Simulation summary

Ru_Ni substitutional defect in amorphous Ni60Nb40, sample mean, one value per site
functional: RPBE on r²SCAN geometries
remark: not checked against measurements; a learned potential made the glass; only 2 sites gave a value; sites were chosen for an easy hop of the host's atom
vacancy binding energy, E_b, with a neighbouring Ni vacancy (positive if attractive): 0.10 eV
barrier to jump into a neighbouring Ni vacancy: 0.23 eV

Ir on Ni's site in amorphous Ni50Zr50, mean over sites
functional: PBEsol on r²SCAN geometries
remark: not checked against measurements; a learned potential made the glass; only 2 sites gave a value; sites were chosen for an easy hop of the host's atom
vacancy binding energy, E_b, with a neighbouring Ni vacancy (positive if attractive): 0.04 eV
barrier to jump into a neighbouring Ni vacancy: 0.39 eV

Ru_Ni substitutional defect in amorphous Ni50Ta50, sample mean, one value per site
functional: RPBE on r²SCAN geometries
remark: not checked against measurements; a learned potential made the glass; only 2 sites gave a value; sites were chosen for an easy hop of the host's atom
vacancy binding energy, E_b, with a neighbouring Ni vacancy (positive if attractive): 0.23 eV
barrier to jump into a neighbouring Ni vacancy: 1.27 eV

W on Ni's site in amorphous Ni60Nb40, mean over sites
functional: r2SCAN meta-GGA
remark: not checked against measurements; a learned potential made the glass; only 1 site gave a value; sites were chosen for an easy hop of the host's atom
vacancy binding energy, E_b, with a neighbouring Ni vacancy (positive if attractive): -0.18 eV
barrier to jump into a neighbouring Ni vacancy: 0.12 eV

Ir on Ni's site in amorphous Ni50Ta50, mean over sites
functional: PBEsol on r²SCAN geometries
remark: not checked against measurements; a learned potential made the glass; only 2 sites gave a value; sites were chosen for an easy hop of the host's atom
vacancy binding energy, E_b, with a neighbouring Ni vacancy (positive if attractive): 0.28 eV
barrier to jump into a neighbouring Ni vacancy: 1.76 eV

Al on Ni's site in amorphous Ni55W45, mean over sites
functional: PBEsol on r²SCAN geometries
remark: not checked against measurements; a learned potential made the glass; only 2 sites gave a value; sites were chosen for an easy hop of the host's atom
vacancy binding energy, E_b, with a neighbouring Ni vacancy (positive if attractive): -0.12 eV

Rh_Ni substitutional defect in amorphous Ni60Nb40, sample mean, one value per site
functional: PBEsol on r²SCAN geometries
remark: not checked against measurements; a learned potential made the glass; only 2 sites gave a value; sites were chosen for an easy hop of the host's atom
vacancy binding energy, E_b, with a neighbouring Ni vacancy (positive if attractive): 0.13 eV
barrier to jump into a neighbouring Ni vacancy: 0.29 eV

Cu_Ni substitutional defect in amorphous Ni50Ta50, sample mean, one value per site
functional: r2SCAN meta-GGA
remark: not checked against measurements; a learned potential made the glass; only 2 sites gave a value; sites were chosen for an easy hop of the host's atom
vacancy binding energy, E_b, with a neighbouring Ni vacancy (positive if attractive): -0.09 eV
barrier to jump into a neighbouring Ni vacancy: 1.47 eV

Al on Ni's site in amorphous Zr61Ni39, mean over sites
functional: RPBE on r²SCAN geometries
remark: not checked against measurements; a learned potential made the glass; some hops differ from the host atom's; only 2 sites gave a value; sites were chosen for an easy hop of the host's atom
vacancy binding energy, E_b, with a neighbouring Ni vacancy (positive if attractive): -0.08 eV

Cu_Ni substitutional defect in amorphous Zr61Ni39, sample mean, one value per site
functional: RPBE on r²SCAN geometries
remark: not checked against measurements; a learned potential made the glass; only 2 sites gave a value; sites were chosen for an easy hop of the host's atom
vacancy binding energy, E_b, with a neighbouring Ni vacancy (positive if attractive): -0.08 eV
barrier to jump into a neighbouring Ni vacancy: 0.08 eV

Al_Ni substitutional defect in amorphous Ni50Zr50, sample mean, one value per site
functional: r2SCAN meta-GGA
remark: not checked against measurements; a learned potential made the glass; some hops differ from the host atom's; only 2 sites gave a value; sites were chosen for an easy hop of the host's atom
vacancy binding energy, E_b, with a neighbouring Ni vacancy (positive if attractive): 0.26 eV

Rh on Ni's site in amorphous Ni55W45, mean over sites
functional: RPBE on r²SCAN geometries
remark: not checked against measurements; a learned potential made the glass; sites were chosen for an easy hop of the host's atom
vacancy binding energy, E_b, with a neighbouring Ni vacancy (positive if attractive): 0.06 eV

Ru on Ni's site in amorphous Ni50Zr50, mean over sites
functional: RPBE on r²SCAN geometries
remark: not checked against measurements; a learned potential made the glass; only 1 site gave a value; sites were chosen for an easy hop of the host's atom
vacancy binding energy, E_b, with a neighbouring Ni vacancy (positive if attractive): -0.07 eV
barrier to jump into a neighbouring Ni vacancy: 0.58 eV